First-principles data

* Pd$_{2}$AgCu$_{3}$, (101) surface slab, ~8 Å slab cut parallel to the {310} planes of the cubic parent structure: r²SCAN work function 4.46 eV